First-principles data

According to r²SCAN+rVV10, tetragonal (P42/nmc) ZrO2 with Gd on 6.25% of the cation sites and compensating vacancies on 1.56% of the O sites (clamped to the polar phase's (001) plane at -1% biaxial strain, in its own lowest orientation, one quasi-random Zr30Gd2O63 cell) has an average Bader charge per Gd atom of 2.22 e, an average Bader charge per Zr atom of 2.69 e and an average Bader charge per O atom of -1.35 e.
At the optB88-vdW//rev-vdW-DF2 level, the reaction of adsorbed cyclo[C(C(CH)(CH₃))CHCHC(CH₃)(O)CHCH] with adsorbed O to adsorbed cyclo[C(C(CH)(CH₃))CCHC(CH₃)(O)CHCH] and OH on Ru(101̄1) (remark: the same calculation in rev-vdW-DF2 missed its lab check) shows a barrier height from the separately adsorbed reactants of 1.53 eV.
At the ωB97M-V/SMD//B3LYP-D4 level, the third transition state in the aqueous oxidation of the Si-Ge bond of Si(OH)3-GeH3 (a cluster model of SiGe) by peracetic acid (3 further explicit waters, etchant at 1 mol/L, multistep oxidation; at this point: Ge-O forms, Si-Ge breaks, O-O breaks and H transfer) shows a Wiberg bond index (WBI) for the Si-Ge bond to the departing group of 0.68, an intrinsic atomic orbital partial charge on the central silicon atom of 1.62 e and an intrinsic atomic orbital (IAO) charge of the departing germanium of 0.17 e.
According to DFT (LDA), an antiparallel HfS₂ bilayer undergoing an interlayer translation from the AbC AcB to the AbC BaC registry (biaxial strain ε = -4%, site order: bottom to top, uppercase = anion) (remark: not checked against measurements) has a second-order 2D elastic constant C11 of a single sheet of 109.2 N/m and a second-order 2D elastic constant C12 of a single sheet of 26.7 N/m.
According to DFT (r2SCAN), an In atom (neighbours O at 2.02, 2.06 and 2.06 Å; H at 1.79 Å; nearest metal Ga at 3.16 Å; 1.79 Å from the defect) at an O vacancy holding two H (charge 0; as two H on metals; the missing O was bonded to 1 In, 1 Ga and 2 Zn; nearest metals In at 1.9 Å, Zn at 2.4 Å, Zn at 2.4 Å, Ga at 2.7 Å and Zn at 3.4 Å) in non-crystalline In–Ga–Zn oxide with [In]:[Ga]:[Zn] = 1:1:2 (remark: such values missed their lab check, which had only other elements; a learned potential made the glass; includes a lasting rearrangement of the glass) has a C_Q (e²qQ/h) of ¹¹⁵In of -193 MHz and an asymmetry parameter η of the electric field gradient tensor of 0.77.
At the DFT (r2SCAN) level, an In atom (bonded to 5 O; 3.99 Å from the defect) at interstitial H (charge -1; as H on metal; nearest metals In at 1.8 Å, Zn at 2.0 Å, Zn at 2.5 Å, Ga at 3.2 Å and Zn at 3.2 Å) in amorphous InGaZnO4 (cooled at 270 K/ps) (remark: not checked against measurements; a learned potential made the glass; usually not the lowest form at this charge; includes a lasting rearrangement of the glass; without the cell's charged background, about 0.2 eV higher per unit of positive charge; with the core hole its sign may differ) shows an In 1s XPS binding energy shift (initial-state approximation) referenced to the mean of all In sites in the defect-free film of -0.19 eV and an In 1s binding energy shift in the initial-state approximation, relative to the same atom without the defect of -0.27 eV.
At the scalar-relativistic r²SCAN level, a neutral O atom interacting with a neutral Ir atom in vacuum (lowest electronic state found, head-on collision, vs. center-of-mass energy) (remark: not checked against measurements; lacks spin-orbit coupling, which matters here) shows a distance of closest approach at 1 eV of 1.326 Å, a distance of closest approach at 3 eV of 1.290 Å, a distance of closest approach at 10 eV of 1.204 Å, a distance of closest approach at 30 eV of 1.068 Å and a distance of closest approach at 100 eV of 0.871 Å.
At the r²SCAN on HSE06 geometries level, a phosphorus–gallium divacancy (V_{P}–V_{Ga}) in zincblende GaP in F4̄3m (charge +1, spin 1/2, about Cs symmetry, nucleus: P with 3 Ga at 2.35 Å, with the most spin) shows a net spin within the atom's Voronoi cell of 0.541 electrons.